First-principles data

In experiments on bulk GeO2 (hexagonal, quartz type, P3121), the band gap is 6.6 eV. the (101̄1) hexagonal GeO₂ surface (13.8 Å slab) was studied in HSE06, where its calculated VBM–CBM gap equals 2.16 eV.

A P dopant on a Bi site (P_Bi) in NiBiTe (space group #156) (substitution level 1/9) was studied in rev-vdW-DF2, where its N(E) within ~0.4 eV of E_F equals 0.524 states/eV per atom.

Within HSE06+BSE, an isolated sheet of GaSF (space group #156) (1L) is found to have a binding energy E_b of the lowest-energy direct exciton of 1.305 eV and a lowest dipole-allowed exciton energy of 3.480 eV.

The neutral Se vacancy (V_Se) in Ag₅Se (space group #189) (cell size N_atoms = 36) was studied in LDA, where its N(E) within ~0.4 eV of E_F equals 0.218 states/eV per atom.

A Ba dopant on a K site (Ba_K) in KTlCl₂ (space group #160) (substitution level 1/7) was studied in PBEsol, where its total magnetic moment per cell equals 1 μB and its maximum local spin moment equals 0.120 μB.

A neutral Sb antisite on the Ag site (Sb_Ag) in BaPdAgSb₂ (space group #129) (cell size N_atoms = 30) was studied in HSE06, where its N(E) within ~0.4 eV of E_F equals 0.325 states/eV per atom.

The (110) surface of Y4AgZn (space group P4/mmm) (12.5 Å film) was studied in r2SCAN, where its average nearest-neighbor distance equals 3.026 angstrom, its film thickness (nucleus to nucleus) equals 9.945 angstrom and its min. internuclear distance equals 3.006 angstrom.

A Zn dopant on a Cu site (Zn_Cu) (8-fold site) in CuFeSb (space group #160) (substitution level 1/8) was studied in BEEF-vdW, where its N(E) within ~0.4 eV of E_F equals 0.604 states/eV per atom, its degree of spin polarisation around E_F equals -18.96 %, its total magnetic moment per cell equals 17.78 μB and its maximum local spin moment equals 2.627 μB.

the (112̄0) Sr₆Pt₂Au surface (space group #162) (14.8 Å slab) was studied in HISS (remark: doubtful: it includes the strain energy of another functional's geometry), where its specific surface energy equals 0.57 J m-2.

The (100) surface of BaZnAlSi2 (space group I-4m2) (8.9 Å film) was studied in r2SCAN, where its N(E) within ~0.2 eV of E_F equals 0.253 states/eV per atom.

Within PBEsol, the (110) RhNiCuGa surface (space group #216) (10.2 Å slab) is found to have a calculated VBM–CBM gap of 0.00 eV.

Within r2SCAN, Ba₆Ni₂SiO₇ (space group #1) (distant dopant pair) is found to have a total magnetic moment per cell of 6 μB, a maximum local spin moment of 1.399 μB and an E(pair) − E(isolated defects) of -3.568 eV.

cotunnite-type MnF₂ was studied in PBEsol+DMFT (remark: not the ground state), where its maximum dynamically screened moment of a d shell in the paramagnetic state equals 4.929 μB and its maximum equal-time d-shell moment equals 4.936 μB.

Within PBEsol, the (112̄0) ordered BaAgAs₀.₅Sb₀.₅ surface (space group #187) (4.7 Å slab) is found to have a valence band maximum below the vacuum level of 3.60 eV.

MnZn₂N₃ (space group #36) was studied in HSE03 (remark: not the ground state), where its net magnetic moment μ equals 0.33 Bohr magnetons per atom.

the (100) WMoIrAg surface (space group #51) (8.9 Å slab) was studied in r2SCAN, where its specific surface energy equals 2.16 J m-2.

A neutral S interstitial (Sᵢ) in ordered Hg₀.₅Zn₀.₅S₀.₅Te₀.₅ (space group #24) (32-atom cell, μ_i = μ_i(pure element)) was studied in PET-OMat-S (machine-learned potential), where its ΔE_f equals 1.05 eV.

Within PBEsol, a neutral Ge-on-Ga antisite in Sc2Ga2GeO8 (space group C2/m) (26-atom cell) is found to have a calculated largest energy gap near the Fermi level of 2.587 eV and a calculated ε(lowest unoccupied) − ε(highest occupied) of 0.000 eV.

Within PBEsol, B₂NP (space group #160) is found to have a lowest optical-branch frequency at the BZ center (negative for an imaginary mode) of 190.9 1/cm.

Within GAM, BaGaSbF (space group #129) is found to have a N(E) within ~0.4 eV of E_F of 0.191 states/eV per atom.

Within HSE12, CaIn₂As₂O₇ (space group #155) is found to have a bulk modulus B_0 of 56 GPa.

Within HSE06, the (100) YBiSe surface (space group #129) (4.2 Å slab) is found to have a calculated lowest direct band-gap energy E_dir of 1.576 eV.

Within HSE06, the (112̄0) V₂CGe surface (space group #160) (7.4 Å slab) (remark: doubtful: it includes the strain energy of another functional's geometry) is found to have a specific surface energy of 2.27 J m-2.

ordered MgYRh₂Sn₀.₅Si₁.₅ (space group #8) was studied in PET-OMat-S (machine-learned potential), where its cell volume per atom equals 17.8 Å^3/atom.

Ba₂Au₆Tl₃In₃ (space group #6) was studied in PBEsol, where its bulk modulus B_0 equals 65 GPa.

Co₃Ge₄ (space group #12) was studied in PBEsol, where its E_f equals -0.22 eV atom⁻¹.

Within PBEsol, Co₂Zr₃Ge₄ (space group #12) is found to have a cell volume per atom of 16.0 Å^3/atom.

Within r2SCAN, an Ir dopant on a Nb site (Ir_Nb) in ilmenite-type LiNbO₃ (substitution level 1/8) (remark: doubtful) is found to have a substitution energy of 8.46 eV.

Within HSE06, the (110) Ru₄Rh₅ surface (space group #139) (11.3 Å slab) (remark: doubtful: it includes the strain energy of another functional's geometry) is found to have a specific surface energy of 3.51 J m-2.

Within r2SCAN, the (101) Sc₅Zn₄Al surface (space group #123) (13.0 Å slab) is found to have a N(E) within ~0.2 eV of E_F of 0.807 states/eV per atom.

the (100) ordered Mg₀.₂Hg₀.₄Zn₀.₄Se surface (space group #119) (4.2 Å slab) was studied in HISS, where its E_vac − E_CBM equals 3.56 eV.

Within HSE06, a neutral O interstitial (Oᵢ) in Mg₄AuSn (space group #166) (24-atom cell, μ_i = μ_i(pure element)) (remark: doubtful: it includes the strain energy of another functional's geometry) is found to have a ΔE_f of -2.55 eV.